Calculated properties

Formula; Space group; System; Method; Remark; Result
HfZrO4; Pc, No. 7; Ta-La pair (Ta_Hf–La_Hf), ordered alloy, ground-state structure in each charge state; DD-r²SCAN; "the spin is unsure; not checked against measurements"; "lowest eigenvalue of the elastic dipole tensor in charge state -2, with the Fermi level at the VBM (positive for lattice expansion) 12.5 eV; intermediate principal value of the force dipole tensor (elastic dipole, positive for dilation of the crystal) in the -2 charge state, EF at the valence band top 16.6 eV; most positive principal value of the elastic dipole tensor for charge state -2, Fermi level pinned at the VBM (positive for an expansive defect) 30.8 eV"
amorphous HfO2 with 6.7 OH per nm², then modified (OH replaced by Br: 3.3 per nm²); -; recoil ejection of Br from the surface, kick along the outward normal to the Br atom, which has 2 Br-Hf bonds to the surface and lies 2.00 Å below the highest atom, 1.19 nm² cell at 0 K; HSE06 on r²SCAN geometries; "not checked against measurements; a learned potential made the glass"; single-point removal energy of neutral Br with no geometry optimization 5.05 eV
N2(ads) → 2 N(ads) on Mo(321) covered with 12.6 NH nm⁻²; -; simulation cell of 1.11 nm² in the surface plane; harmonic transition-state theory on RPBE//rev-vdW-DF2; "the barrier may be too high, as the path starts above the reactants' lowest state; the layer rearranges into a higher form than its reference, and a lower one may exist"; "decadic logarithm of the forward rate coefficient in s⁻¹ at 200 °C 1.7; decadic logarithm of the forward rate coefficient in s⁻¹ at 300 °C 3.4; decadic logarithm of the forward rate coefficient in s⁻¹ at 400 °C 4.7; log10 of the reverse rate constant in s⁻¹ at 300 °C, per site at unit coverages -10.2"
gaseous Mo(NtBu)(OH); -; name: (tert-butylimido)(hydroxo)molybdenum; CCSD(T)//ωB97X-D3(BJ); not checked against measurements; "vertical ionization potential 7.57 eV; adiabatic ionisation energy 7.07 eV; vertical electron affinity 0.84 eV; AEA 0.93 eV; vertical photodetachment energy of the anion 0.91 eV"
hfac loss from SiOC(CF3)(CHC(CF3)(O))* to give Si* and hfac* on Ir(100); -; hfac: hexafluoroacetylacetonate; harmonic transition-state theory on r²SCAN+rVV10//rev-vdW-DF2; the same calculation in rev-vdW-DF2 missed its lab check on barriers; "decadic logarithm of the forward rate coefficient in s⁻¹ at 200 °C 8.0; decadic logarithm of the forward rate coefficient in s⁻¹ at 300 °C 8.8; decadic logarithm of the forward rate coefficient in s⁻¹ at 400 °C 9.5; log10 of the reverse rate constant in s⁻¹ at 300 °C, per site at unit coverages 3.3"
gaseous V(NCO)4; -; name: tetrakis(isocyanato)vanadium; B2GP-PLYP-D3(BJ)//ωB97X-D3(BJ); not checked against measurements; "vertical ionization potential 7.78 eV; adiabatic ionisation energy 7.71 eV; vertical electron affinity 3.40 eV; AEA 4.01 eV; vertical photodetachment energy of the anion 4.58 eV"
splitting of CHCHCHCHCCHCH* into co-products CHCHCCHCH* and C2H2* on the (100) face of rhodium; -; -; optB88-vdW//rev-vdW-DF2; the same calculation in rev-vdW-DF2 missed its lab check; energy barrier for the surface reaction from the adsorbed initial state 0.93 eV
pristine (10-10)-oriented slab of wurtzite-phase ZnO; -; "surface O atom (bonded to 3 Zn, and to Mo of the adsorbate; 0.1 Å above the adsorbate-free surface's top heavy atom) beside intact adsorbed MoO2Cl2, surface coverage 0.75 nm⁻²"; PBEsol ΔSCF on r²SCAN+rVV10 geometries; "its lab check passed, but had no case like this; partly dissociated, with a bond stretched by over 18%; at best metastable, as a reacted form is lower"; "O 1s core-level binding energy (CLBE, from the surface's pre-adsorption vacuum level, aligned to one measured peak) 536.49 eV; O 1s BE shift from the substrate signal 0.87 eV"
clean m-ZrO2(-111); -; O atom (bonded to 2 O, and to Zr of the surface) of intact adsorbed O3, surface coverage 0.75 nm⁻²; PBEsol ΔSCF on r²SCAN+rVV10 geometries; "not checked against measurements; less sure, as electrons probably drifted into a level that the hole pulls down"; O 1s binding energy shift referenced to O bonded to 2 O in the free O3 molecule -7.12 eV
second activated complex formed as water breaks the Si–Ge bond of Si(GeH3)(OH)2-GeH3 (a cluster mimicking SiGe) in an aqueous medium; -; "2 further explicit waters, in pure water, associative path; at this point: Si-Ge breaks"; B3LYP-D4/C-PCM; -; "Si-Ge bond distance (bond to the leaving group) 3.338 angstrom; modulus of the imaginary frequency ωi 117 cm^-1"
cubic BAs; F-43m; Be on B's site next to interstitial H, in its lowest form at each charge; DD-r²SCAN; not checked against measurements; "lowest principal value of the force dipole tensor at defect charge q = 0 (positive when it dilates the crystal) 7.0 eV; second-largest principal component of the elastic dipole tensor for charge state 0 (positive if the defect expands the lattice) 9.6 eV; highest principal component of the elastic dipole tensor, P_max (charge state 0, positive for expansion of the host) 9.6 eV"
Si(100)-(2×1), with one NH2 and one H on each dimer, and every NH2 on the same side of the row; -; band of the symmetric C-H stretch of CH3 bonded to N (3 modes per cell) at the reacting site after the step N-H* + Hf(NEtMe)4 → N-Hf(NEtMe)3* + HNEtMe, 1.2 nm² cell; rev-vdW-DF2; the product may have lower forms; bond length averaged over the stretching bonds 1.111 angstrom
the reaction TiCl4(g) + 4 Si2H6(g) → TiSi2(s) + 2 SiCl2(g) + 4 H2(g) + 4 SiH4(g); -; -; r²SCAN+rVV10//rev-vdW-DF2; this method missed its lab check, putting depositions too far uphill; "ΔE_elec of reaction 2.69 eV; Gibbs free energy of reaction at 200 °C and 1 bar partial pressure of each gas -0.22 eV; Gibbs free energy of reaction at 300 °C and 1 bar partial pressure of each gas -0.76 eV; Gibbs free energy of reaction at 400 °C and 1 bar partial pressure of each gas -1.30 eV"
CH3CCHCCH2 adspecies on the Al termination of NiAl(100); -; -; RPBE//rev-vdW-DF2; the same calculation in rev-vdW-DF2 missed its lab check; energy of formation from CH4(g) and H2(g) 5.24 eV
vapor-phase ligand metathesis of HfH3F with SiH4 giving HfH4 and SiH3F; -; -; transition-state theory with Eckart tunneling on PBE0-D3(BJ)//ωB97X-D3(BJ); not checked against measurements; "base-10 logarithm of the limiting high-pressure rate constant k∞ in cm³ molecule⁻¹ s⁻¹ at 100 °C -28.1; base-10 logarithm of the limiting high-pressure rate constant k∞ in cm³ molecule⁻¹ s⁻¹ at 200 °C -24.3; base-10 logarithm of the limiting high-pressure rate constant k∞ in cm³ molecule⁻¹ s⁻¹ at 300 °C -21.9; base-10 logarithm of the limiting high-pressure rate constant k∞ in cm³ molecule⁻¹ s⁻¹ at 400 °C -20.3"
α-cristobalite SiO2(101) with 4.9 single silanols per nm²; -; "reaction O-Sb(OEt)2* + H2O → O-Sb(OH)(OEt)* + EtOH (co-reactant's ligand exchange; following O-H* + Sb(OEt)3 → O-Sb(OEt)2* + EtOH; the grafted Sb is bonded to one O of the surface), 1.63 nm² cell"; rev-vdW-DF2//r²SCAN+rVV10; not checked against measurements; "reactant adsorption energy (negative if bound) -0.74 eV; overall reaction energy, from separated reactants to separated products 0.25 eV; E_rxn at the most stable site found (separated products vs. separated reactants) 0.13 eV; energy of the adsorbed products relative to the separated reactants, before desorption 0.11 eV; desorption energy of the gas-phase product 0.14 eV"
amorphous InGaZnO4 of low density (4.75 g/cm³); -; "O atom (bonded to 2 Ga and 1 Zn; 2.76 Å from the defect) at an O vacancy holding one H (charge -1; as H on metal; the missing O was bonded to 2 In, 1 Ga and 1 Zn; nearest metals In at 1.7 Å, Ga at 2.0 Å, In at 2.4 Å, Zn at 2.7 Å and Zn at 3.4 Å)"; r2SCAN meta-GGA; "such values missed their lab check; a learned potential made the glass; it may ionize in a larger cell; metals trap two of the electrons, and in HSE06 such forms are almost never as stable as charge +1"; "C_Q (e²qQ/h) of ¹⁷O 5.10 MHz; quadrupole asymmetry parameter η 0.75"
SiC; P63mc; interstitial Li at the triple Shockley stacking fault (5,3) on (0001), 4H polytype, Zhdanov numbers counted towards the Si face, charge +1; HSE06 on r²SCAN geometries (VASP); "not checked against measurements; uncertain by about 0.01 eV from the potential step across the fault"; guest–fault segregation energy from the favourable side of the polar fault, lowest site near its centre, negative if bound 0.063 eV
Nd-substituted BaTiO3 perovskite (2 Nd replacing Ba, 1 Ba vacancy, 8-f.u. cell); -; minimum-energy configuration among those examined, no residual stress, sp. gr. P4mm; r²SCAN+rVV10; "not checked against measurements; 4f levels left out"; "O weight at the valence band maximum (VBM) 0.99; normalized projection of the CBM onto Ti atoms 0.95"
Be_Ru in a-Ru50Zr50; -; averaged over sites; r2SCAN meta-GGA; "not checked against measurements; a learned potential made the glass; sites were chosen for an easy hop of the host's atom"; "energy gained on bringing a Ru vacancy from far away to a neighbouring site -0.19 eV; barrier to jump into a neighbouring Ru vacancy 1.40 eV"
solution-phase equilibrium [Zn(C3H4N2)2(H2O)4]²⁺ ⇌ [Zn(C3H4N2)2(OH)(H2O)]⁺ + H⁺ + 2 H2O (solvent: water); -; ligand, in any protonation state: imidazole; r²SCAN-D4/SMD//B3LYP-D4 with no outer waters and a literature proton hydration energy; "the same calculation in ωB97M-V/SMD missed its lab check; the method's mean absolute error on like measurements is 4.0 log units"; pKa (25 °C) 5.7
WBr* dissociation to W* + Br* on Si-terminated tetragonal WSi2(112) at a preadsorbed Si density of 14.5 nm⁻²; -; simulation cell of 1.24 nm² in the surface plane; rev-vdW-DF2; "the barrier may be too high, as the path starts above the reactants' lowest state; the search may have missed a lower arrangement of the layer"; "length of the breaking W-Br bond in the transition state 3.12 angstrom; ν‡ (magnitude of the imaginary frequency, fixed slab) 18 cm^-1; net Bader charge of the adsorbate at the transition state -0.41 e; ZPE correction to the forward barrier 0.00 eV"
Sc(acac)3 adsorbed on Al/Sc-terminated Al3Sc(111) precovered with 4.9 CH3 per nm²; -; 2.03 nm² cell, acac: acetylacetonate; rev-vdW-DF2; -; "total net Bader charge summed over the adsorbate atoms -3.07 e; change in surface work function after adsorption -0.60 eV; highest harmonic wavenumber of the adsorbate 3112 cm^-1"
ferroelectric Pca2_1 Hf0.5Zr0.5O2(111) film sandwiched between Ru(0001) electrodes under short-circuit conditions; -; 6 cation planes thick, ordered alloy, hcp Ru strained to fit the film, abrupt single-domain model, polarization counted from cubic fluorite, with Ge in place of all the outermost cations at its top interface, polarized toward the top interface, planes counted from the interface that the polarization points away from; r²SCAN+rVV10; "not checked against measurements; the film became distorted at an interface"; "layer-averaged cation Bader charge (cation layer 1) 2.57 e; layer-averaged cation Bader charge (cation layer 2) 2.67 e; layer-averaged cation Bader charge (cation layer 3) 2.67 e; layer-averaged cation Bader charge (cation layer 4) 2.67 e; layer-averaged cation Bader charge (cation layer 5) 2.67 e; layer-averaged cation Bader charge (cation layer 6) 1.90 e"
Ge; -; C-Al pair (C_Ge–Al_Ge), at the measured lattice, charge -1, C3v symmetry, local vibrational mode: the 2nd highest of 4, 2-fold degenerate; HSE06 hybrid DFT; -; vibrational wavenumber in the harmonic approximation using a cell with 64 sites and a single k point 544 cm^-1
wurtzite GaN; P63mc; Cd on Ga's site next to interstitial Ga, charge +1, spin 1/2, about Cs symmetry, nucleus: N with 4 Ga at 1.94 to 1.95 Å, 4.88 Å from the atom with the most spin; HSE06 hybrid DFT; "this charge is never the stable one; the sign means little, as η is near 1"; "e²Qq/h (¹⁴N) 0.19 MHz; η 0.91"
cubic Y2O3; Ia-3; Al on Y's site next to Hf on Y's site, charge 0, spin 1/2, on the Y site with 6 O at a mean 2.28 Å and the Y site with 6 O at a mean 2.28 Å, about C1 symmetry, nucleus: Hf with 6 O at 2.00 to 2.20 Å, part of the defect, 5.19 Å from the atom with the most spin; HSE06 hybrid DFT; "hardly checked against measurements for such a metal; the isotropic part lacks core polarization"; "principal component of A(¹⁷⁷Hf) with the smallest absolute value 13.1 MHz; ¹⁷⁷Hf A-tensor eigenvalue of intermediate magnitude 13.2 MHz; principal component of A(¹⁷⁷Hf) with the largest absolute value 13.7 MHz"
gas-phase DEA of Pt(OH)(hfac) releasing the hfac⁻ anion and neutral Pt(OH); -; hfac: hexafluoroacetylacetonato; B2GP-PLYP-D3(BJ)//ωB97X-D3(BJ); not checked against measurements; thermochemical reaction threshold ΔE(0 K) -0.42 eV
third transition state in the aqueous oxidation of the Si-H bond of SiH(SiH3)(OH)-H (a cluster model of silicon) by peracetic acid; -; "3 further explicit waters, etchant at 1 mol/L, multistep oxidation; at this point: H-O forms, Si-H breaks, O-O breaks and 3 H transfers"; B3LYP-D4/C-PCM; -; "Si-H bond distance (bond to the leaving group) 1.590 angstrom; modulus of the imaginary frequency ωi 590 cm^-1"
the first transition state in the aqueous cleavage of the Si-N bond of Si(NHSiH3)2(NH2)-NH2 (a cluster model of silicon nitride) by two HF; -; "3 further explicit waters, etchant at 1 mol/L, its parts already together, associative path; at this point: Si-F forms and H transfer"; ωB97M-V/SMD//B3LYP-D4; -; "Wiberg bond index (WBI) for the Si-N bond to the departing group 0.54; intrinsic atomic orbital (IAO) charge on the Si center 1.76 e; IAO charge q(N) of the leaving atom -0.78 e; Wiberg index of the developing Si···F bond 0.09"
third TS in the oxidation of the Ge-Si linkage of Ge(SiH3)(OH)F-SiH3 (cluster model of SiGe) by H2O2 in water; -; "3 further explicit waters, etchant at 1 mol/L, multistep oxidation; at this point: Ge-O forms, O-O breaks and 3 H transfers"; ωB97M-V/SMD//B3LYP-D4; -; "intrinsic atomic orbital (IAO) charge on the Ge center 0.53 e; IAO charge q(Si) of the leaving atom 1.02 e; Wiberg index of the developing Ge···O bond 0.22"
TiO2; P42/mnm; rutile-type structure, in tension along [001], other stresses relaxed; DFT (PBEsol); past the first instability in r2SCAN; true tensile stress σ at ε = 45% 49.3 GPa